First-principles data

Task: estimate the ωB97X-D3(BJ) result for gaseous Hf(OC6H5)(N(CH3)2)3.
Answer: μ 1.75 D

Q: What does ωB97X-D3(BJ) give for gaseous MoH(cyclo[CH2CHCHCHCHCHCH])(OSi(NH2)3)(CO)2?
A: The μ is 2.85 D.

Q: What does ωB97M-V without VV10//ωB97X-D3(BJ) give for gaseous TiCl2(NEtMe) (name: dichloro(ethylmethylamido)titanium)?
A: The dipole moment μ is 3.91 D.

Q: What does PBE0-D3(BJ) give for gaseous SiF3(NC4H8) (NC4H8: pyrrolidino)?
A: The molecular dipole moment is 3.29 D, the HOMO level is -7.23 eV, the calculated ΔE_HOMO-LUMO is 6.89 eV, the vibrational zero-point energy is 341.1 kJ mol⁻¹, the standard molar entropy at 298 K is 409 J/(mol K) and the harmonic vibrational frequency of the most intense IR band is 953 cm^-1.

Task: estimate the PBE0-D3(BJ) result for gaseous Te(OSiMe3)2.
Answer: molecular dipole moment 0.13 D, HOMO level -5.75 eV, calculated ΔE_HOMO-LUMO 4.34 eV, vibrational zero-point energy 604.3 kJ mol⁻¹, standard molar entropy at 298 K 594 J/(mol K) and harmonic vibrational frequency of the most intense IR band 870 cm^-1

Task: estimate the ωB97M-V without VV10//ωB97X-D3(BJ) result for gaseous SO2(OH) (name: hydroxodioxosulfur).
Answer: dipole moment μ 2.77 D

Q: What does ωB97M-V without VV10//ωB97X-D3(BJ) give for gaseous NHBr2 (name: dibromoamine)?
A: The dipole moment μ is 1.16 D and the mean static electronic polarizability volume α′ is 8.32 Å3.

Task: estimate the ωB97M-V without VV10//ωB97X-D3(BJ) result for gaseous InMe2(OSiMe3) (name: dimethyl(trimethylsiloxo)indium).
Answer: dipole moment μ 2.53 D

Task: estimate the PBE0-D3(BJ) result for gaseous Sn(vinyl)Cl3.
Answer: molecular dipole moment 3.52 D, HOMO level -9.07 eV, calculated ΔE_HOMO-LUMO 7.01 eV, vibrational zero-point energy 119.7 kJ mol⁻¹, standard molar entropy at 298 K 408 J/(mol K) and harmonic vibrational frequency of the most intense IR band 385 cm^-1

Task: estimate the PBE0-D3(BJ) result for gaseous TiCp2Et2.
Answer: molecular dipole moment 1.28 D, HOMO level -6.40 eV, calculated ΔE_HOMO-LUMO 4.94 eV, vibrational zero-point energy 788.2 kJ mol⁻¹, standard molar entropy at 298 K 510 J/(mol K) and harmonic vibrational frequency of the most intense IR band 835 cm^-1

Q: What does scalar-relativistic r2SCAN give for a pair of neutral Ar and Sc atoms in vacuum (lowest state found, a positive value means Sc is the positive end of the dipole)?
A: The electric dipole moment μ(r = 1.1 Å) is -0.01 D, the electric dipole moment μ(r = 1.2 Å) is 0.36 D, the electric dipole moment μ(r = 1.3 Å) is 0.57 D, the electric dipole moment μ(r = 1.4 Å) is 0.39 D, the electric dipole moment μ(r = 1.5 Å) is -0.02 D and the electric dipole moment μ(r = 1.6 Å) is -0.57 D.

Q: What does ωB97M-V without VV10//ωB97X-D3(BJ) give for gaseous HfCl4(OH2) (name: aquatetrachlorohafnium)?
A: The dipole moment μ is 4.71 D.

Task: estimate the ωB97M-V without VV10//ωB97X-D3(BJ) result for gaseous HfCl3(NCO) (name: trichloro(isocyanato)hafnium).
Answer: dipole moment μ 0.33 D

Task: estimate the ωB97M-V without VV10//ωB97X-D3(BJ) result for gaseous Ta(NtBu)Cl (name: (tert-butylimido)chlorotantalum) (remark: spin-contaminated).
Answer: dipole moment μ 1.23 D

Q: What does PBE0-D3(BJ) give for gaseous La(nacnac)3 (nacnac: N,N'-dimethyl-2,4-pentanediiminato)?
A: The molecular dipole moment is 0.08 D, the HOMO level is -4.95 eV, the calculated ΔE_HOMO-LUMO is 4.31 eV, the vibrational zero-point energy is 1515.3 kJ mol⁻¹, the standard molar entropy at 298 K is 910 J/(mol K) and the harmonic vibrational frequency of the most intense IR band is 1623 cm^-1.

Task: estimate the scalar-relativistic r2SCAN result for a pair of neutral H and Cu atoms in vacuum (lowest state found, a positive value means Cu is the positive end of the dipole).
Answer: electric dipole moment μ(r = 0.25 Å) 0.72 D, electric dipole moment μ(r = 0.3 Å) 0.80 D, electric dipole moment μ(r = 0.35 Å) 0.87 D, electric dipole moment μ(r = 0.4 Å) 0.94 D, electric dipole moment μ(r = 0.45 Å) 1.02 D and electric dipole moment μ(r = 0.5 Å) 1.09 D

Q: What does scalar-relativistic r2SCAN give for a pair of neutral Be and Mo atoms in vacuum (lowest state found, a positive value means Mo is the positive end of the dipole)?
A: The electric dipole moment μ(r = 0.35 Å) is 1.49 D, the electric dipole moment μ(r = 0.4 Å) is 1.71 D, the electric dipole moment μ(r = 0.45 Å) is 2.02 D, the electric dipole moment μ(r = 0.5 Å) is 2.35 D, the electric dipole moment μ(r = 0.6 Å) is 2.95 D and the electric dipole moment μ(r = 0.7 Å) is 3.35 D.

Task: estimate the PBE0-D3(BJ) result for gaseous WO3.
Answer: molecular dipole moment 5.62 D, HOMO level -8.93 eV, calculated ΔE_HOMO-LUMO 4.00 eV, vibrational zero-point energy 23.9 kJ mol⁻¹, standard molar entropy at 298 K 289 J/(mol K) and harmonic vibrational frequency of the most intense IR band 972 cm^-1

Q: What does PBE0-D3(BJ) give for gaseous [In(OiPr)]2?
A: The molecular dipole moment is 0.00 D, the HOMO level is -5.68 eV, the calculated ΔE_HOMO-LUMO is 4.68 eV, the vibrational zero-point energy is 512.2 kJ mol⁻¹, the standard molar entropy at 298 K is 517 J/(mol K) and the harmonic vibrational frequency of the most intense IR band is 1163 cm^-1.

Q: What does PBE0-D3(BJ) give for gaseous NiHBr?
A: The molecular dipole moment is 2.13 D, the HOMO level is -8.11 eV, the calculated ΔE_HOMO-LUMO is 3.92 eV, the vibrational zero-point energy is 15.4 kJ mol⁻¹, the standard molar entropy at 298 K is 280 J/(mol K) and the harmonic vibrational frequency of the most intense IR band is 1939 cm^-1.

Q: What does PBE0-D3(BJ) give for gaseous Nb(O)Et3?
A: The molecular dipole moment is 3.13 D, the HOMO level is -7.36 eV, the calculated ΔE_HOMO-LUMO is 5.95 eV, the vibrational zero-point energy is 508.3 kJ mol⁻¹, the standard molar entropy at 298 K is 493 J/(mol K) and the harmonic vibrational frequency of the most intense IR band is 1023 cm^-1.

Q: What does ωB97M-V without VV10//ωB97X-D3(BJ) give for gaseous SiF2(SH) (name: difluoro(sulfanyl)silicon)?
A: The dipole moment μ is 1.75 D.

Q: What does ωB97M-V without VV10//ωB97X-D3(BJ) give for gaseous ZrCl2(OtBu) (name: (tert-butoxo)dichlorozirconium)?
A: The dipole moment μ is 3.84 D.

Q: What does scalar-relativistic r2SCAN give for a pair of neutral S and Y atoms in vacuum (lowest state found, a positive value means Y is the positive end of the dipole)?
A: The electric dipole moment μ(r = 1.1 Å) is 1.38 D, the electric dipole moment μ(r = 1.2 Å) is 1.51 D, the electric dipole moment μ(r = 1.3 Å) is -1.63 D, the electric dipole moment μ(r = 1.4 Å) is -0.14 D, the electric dipole moment μ(r = 1.5 Å) is 0.75 D and the electric dipole moment μ(r = 1.6 Å) is 1.68 D.

Q: What does ωB97M-V without VV10//ωB97X-D3(BJ) give for gaseous ZrMe (name: methylzirconium) (remark: a ground state's spin is unsure)?
A: The dipole moment μ is 0.67 D.

Q: What does scalar-relativistic r2SCAN give for an isolated pair of neutral Ar and In atoms (lowest electronic state found, positive if the In end is positive)?
A: The electric dipole moment μ(r = 0.25 Å) is 1.73 D, the electric dipole moment μ(r = 0.3 Å) is 2.25 D, the electric dipole moment μ(r = 0.35 Å) is -2.68 D, the electric dipole moment μ(r = 0.4 Å) is -4.11 D, the electric dipole moment μ(r = 0.45 Å) is -3.48 D and the electric dipole moment μ(r = 0.5 Å) is -3.13 D.

Task: estimate the ωB97M-V without VV10//ωB97X-D3(BJ) result for gaseous Zn(OiPr)2 (name: diisopropoxozinc).
Answer: dipole moment μ 1.53 D

Q: What does ωB97M-V without VV10//ωB97X-D3(BJ) give for gaseous WCp(CO)2 (name: dicarbonyl(cyclopentadienyl)tungsten) (remark: a ground state's spin is unsure)?
A: The dipole moment μ is 4.01 D.

Q: What does ωB97M-V without VV10//ωB97X-D3(BJ) give for gaseous PtCl3 (name: platinum trichloride)?
A: The dipole moment μ is 1.62 D.

Task: estimate the ωB97M-V without VV10//ωB97X-D3(BJ) result for gaseous SiHF2Br (name: bromodifluorosilane).
Answer: dipole moment μ 1.19 D and mean static electronic polarizability volume α′ 6.70 Å3

Task: estimate the PBE0-D3(BJ) result for gaseous CdMe2.
Answer: molecular dipole moment 0.00 D, HOMO level -6.87 eV, calculated ΔE_HOMO-LUMO 6.48 eV, vibrational zero-point energy 184.3 kJ mol⁻¹, standard molar entropy at 298 K 306 J/(mol K) and harmonic vibrational frequency of the most intense IR band 713 cm^-1

Q: What does scalar-relativistic r2SCAN give for a pair of neutral Na and Hf atoms in vacuum (lowest state found, a positive value means Hf is the positive end of the dipole)?
A: The electric dipole moment μ(r = 1.2 Å) is -0.21 D, the electric dipole moment μ(r = 1.3 Å) is -0.67 D, the electric dipole moment μ(r = 1.4 Å) is -1.11 D, the electric dipole moment μ(r = 1.5 Å) is -1.28 D, the electric dipole moment μ(r = 1.6 Å) is -1.52 D and the electric dipole moment μ(r = 1.8 Å) is -2.11 D.